First-principles data

| compound | space group | functional | result |
|---|---|---|---|
| La2Ru2GeSi | P4mm | PBEsol | K<sub>0</sub> 79 GPa |
| Pd<sub>2</sub>Te<sub>2</sub>IBr<sub>3</sub> | Pm, no. 6 | r²SCAN+rVV10 | average volume per atom 27 A^3/atom |